Formula; Symmetry; Method; Calculated E_g,dir − E_g,fund (OT hybrid functional) [eV]
sulvanite-type Cu3VTe4; P-43m; an optimally tuned hybrid (PBE-based, with a spin-orbit correction); 0.35